Computed values

compound & symmetry & system & theory & remark & m$_e$* [m₀] \\
\hline
Na$_2$Se$_2$S & Cmc2$_1$, orthorhombic & - & vdW-DF-cx & - & 0.36 \\
ScSbSe$_2$Te & R3m, rhombohedral & - & PBE+D3(BJ) & - & 0.54 \\
Ti$_2$N$_2$O & Cmc2$_1$, orthorhombic & - & DFT-r2SCAN & - & 0.91 \\
HfZrTi$_2$S$_8$ & P2, monoclinic & - & DFT-PBE & doubtful & 0.76 \\
Sn$_2$ZrTiO$_6$ & R3m, rhombohedral & - & r²SCAN+rVV10 & doubtful & 1.49 \\
HfMoO$_5$ & Cm, monoclinic & - & DFT-PBEsol & - & 1.04 \\
Sb$_4$Te$_5$S & - & 2D sheet & DFT-PBE & - & 0.12 \\
Sc3AlIn2N6 & C2/m & - & DFT (LDA) & - & 0.53 \\